Calculated properties

According to r²SCAN+rVV10, the etch step (*Si)(*SiH)2SiF + HF(g) → (*Si)(*SiH)SiF2 + *SiH2 (HF breaking the Si-Si chain bond) on H-terminated Si(110) (one H per surface Si atom) (1.25 nm² cell) has a length of the newly formed Si–F bond in the product of 1.62 Å and a length of the newly formed Si–H bond in the product of 1.50 Å.
At the r²SCAN+rVV10 level, the etch step (*O)2SiF2 + HF(g) → (*O)SiF3 + *OH (HF breaking the Si-O back bond; once the site has reacted with 1 HF) on α-cristobalite SiO2(101) with 4.9 single silanols per nm² (1.63 nm² cell) shows a length of the newly formed Si-F bond in the product of 1.57 Å and a length of the newly formed O-H bond in the product of 0.96 Å.